DFT results

Crystal, Space group, System, Method, Remark, Result
InGaZnO4 (IGZO), P2/m, "In vacancy (V(In)), ordered cations, ground-state configuration in each charge state", r²SCAN, not checked against measurements, "relaxation volume (charge -3, Fermi level at the valence band top) -0.2 Å³; relaxation volume (charge -3, Fermi level at the conduction band bottom) -9.7 Å³; slope of the formation energy with tensile biaxial strain in the (001) plane (charge -3, Fermi level at the valence band top) -59 meV/%; slope of the formation energy with tensile strain under uniaxial stress along [100] (charge -3, Fermi level at the valence band top) -2 meV/%"
wurtzite gallium nitride, -, "F dopant on a N site neighboring an Al dopant on a Ga site (F(N)–Al(Ga)), most favourable atomic arrangement for each defect charge", DD-r2SCAN, not checked against measurements, "relaxation volume (charge +2, Fermi level at the valence band top) 5.1 Å³; relaxation volume (charge +2, Fermi level at the conduction band bottom) 17.1 Å³; slope of the formation energy with tensile biaxial strain in the (001) plane (charge +2, Fermi level at the valence band top) -166 meV/%; slope of the formation energy with tensile strain under uniaxial stress along [100] (charge +2, Fermi level at the valence band top, minimum over orientations) -59 meV/%; slope of the formation energy with tensile strain under uniaxial stress along [100] (charge +2, Fermi level at the valence band top, maximum over orientations) -55 meV/%"